Calculations on the (100) face of orthorhombic ordered W0.5Mo1.5N (Imm2) (4.2 Å thick) with DFT-PBEsol yield a mean nearest-neighbor separation of 2.080 angstrom, an extent of the slab's atomic coordinates along the surface normal of 2.495 angstrom and a minimum nearest-neighbour distance of 2.056 angstrom. With DFT-r2SCAN, we obtain for the (11-20) face of hexagonal ordered Mg0.5Zn0.5O (P-6m2) (5.2 Å thick) a mean nearest-neighbor separation of 1.962 angstrom, an extent of the slab's atomic coordinates along the surface normal of 3.582 angstrom and a minimum nearest-neighbour distance of 1.949 angstrom.